monoclinic Co2Ni5Li5O12 [C2, No. 5]
functional: r2SCAN+U
net magnetic moment μ: 0.38 Bohr magnetons per atom

tetragonal ZrMgSc2 [P4mm, No. 99]
functional: r²SCAN
net magnetic moment μ: 0.00 Bohr magnetons per atom

rhombohedral Pu3AgCs2O12 [R-3m, No. 166]
functional: r²SCAN
net magnetic moment μ: 0.06 Bohr magnetons per atom

triclinic IrRu2V [P1, No. 1]
functional: r²SCAN
net magnetic moment μ: 0.00 Bohr magnetons per atom

orthorhombic NiCo2 [Pnma, No. 62]
functional: r²SCAN
net magnetic moment μ: 1.46 Bohr magnetons per atom

tetragonal Al2Ir2CoMnZr2 [P-4m2, No. 115]
functional: r²SCAN
net magnetic moment μ: 0.26 Bohr magnetons per atom

tetragonal Mn2VNb [P4/mmm, No. 123]
functional: r²SCAN
net magnetic moment μ: 0.35 Bohr magnetons per atom

Hf3Ti2Rh3 [P63/mcm]
functional: r²SCAN
net magnetic moment μ: 0.00 Bohr magnetons per atom

monoclinic C10H8Br2CuN2 [C2/c, No. 15]
functional: r2SCAN+rVV10
net magnetic moment μ: 0.04 Bohr magnetons per atom

NaUF5·H2O [P21/c]
functional: r2SCAN+U
net magnetic moment μ: 0.00 Bohr magnetons per atom

trigonal YCa [P-3m1, No. 164]
functional: r²SCAN
net magnetic moment μ: 0.34 Bohr magnetons per atom

triclinic Nb2CrTe6 [P-1, No. 2]
functional: r2SCAN+rVV10
net magnetic moment μ: 0.00 Bohr magnetons per atom